Simulation summary

formula; symmetry; system; method; result
Mo2RuCoSi2; Pmmm; +2.4% biaxial strain in the (001) plane; PBE; "density of states within about 0.2 eV of the Fermi energy 0.694 states/eV per atom; strain energy 15.37 meV atom⁻¹; mean in-plane normal stress in the tension-positive convention 6.468 GPa"
cubic Li₃Cd; Fm-3m; -; PBE+D3(BJ); "density of states within about 0.2 eV of the Fermi energy 0.425 states/eV per atom; average Fermi velocity 8.045 10⁵ m/s"
orthorhombic Hf₂TiMoSi₄; Pmmm; pressure: 16 GPa; LDA; density of states within about 0.2 eV of the Fermi energy 0.589 states/eV per atom
monoclinic GeSiCSn; Cm; under biaxial strain of -0.75% in the (001) plane; r2SCAN; "density of states within about 0.2 eV of the Fermi energy 0.265 states/eV per atom; strain energy 1.051 meV atom⁻¹; mean in-plane normal stress in the tension-positive convention -1.059 GPa"
A15 Mo3Os; Pm-3n; -1.2% biaxial strain in the (001) plane; PBE; density of states within about 0.2 eV of the Fermi energy 0.987 states/eV per atom
Ba2TiNbO6; P4/mmm; -; PBE; density of states within about 0.2 eV of the Fermi energy 0.218 states/eV per atom
TaSnS₄; -; 2D form, uniaxial strain of -0.75% in the sheet plane, transverse to the shortest primitive vector; PBEsol; "density of states within about 0.2 eV of the Fermi energy 0.421 states/eV per atom; strain energy 0.556 meV atom⁻¹; uniaxial membrane stress (negative in compression) -0.571 N/m"
orthorhombic MgPd₃; Cmmm; -; PBE; density of states within about 0.2 eV of the Fermi energy 0.671 states/eV per atom
cubic Sr₂PdWO₆; Fm-3m; -; PBEsol; density of states within about 0.2 eV of the Fermi energy 0.296 states/eV per atom
cubic CdPd; Pm-3m; -; PBE; "density of states within about 0.2 eV of the Fermi energy 0.419 states/eV per atom; average Fermi velocity 7.681 10⁵ m/s; elastic constant C11 106.6 GPa; elastic constant C12 113.0 GPa; elastic constant C44 64.08 GPa"
cubic RuTi; Pm-3m; constrained to the RuAl lattice; PBEsol; "density of states within about 0.2 eV of the Fermi energy 0.254 states/eV per atom; average Fermi velocity 7.834 10⁵ m/s; Voigt–Reuss–Hill shear modulus 140.7 GPa; E_VRH 366.3 GPa; elastic constant C11 555.0 GPa; elastic constant C12 185.0 GPa"
monoclinic ZrMoSe₄; P2/m; -; rev-vdW-DF2; density of states within about 0.2 eV of the Fermi energy 0.619 states/eV per atom
B2 ScMg; Pm-3m; -; PBE; "density of states within about 0.2 eV of the Fermi energy 1.237 states/eV per atom; average Fermi velocity 3.202 10⁵ m/s; Voigt–Reuss–Hill shear modulus 29.47 GPa; E_VRH 73.87 GPa; elastic constant C11 65.21 GPa; elastic constant C12 42.31 GPa"
hexagonal Pd₂Si; P6₃/mmc; pressure: 6 GPa; AM05; density of states within about 0.2 eV of the Fermi energy 0.432 states/eV per atom
delta′-NbN; P63/mmc; -1% biaxial strain in the (0001) plane; PBE; "density of states within about 0.2 eV of the Fermi energy 0.188 states/eV per atom; average Fermi velocity 4.656 10⁵ m/s; strain energy 4.998 meV atom⁻¹; mean in-plane normal stress in the tension-positive convention -7.394 GPa"
cubic GaSe; F-43m; -; RPBE+D3; "density of states within about 0.2 eV of the Fermi energy 0.716 states/eV per atom; average Fermi velocity 4.141 10⁵ m/s; ΔE (vs. P63mc phase) 377.2 meV atom⁻¹"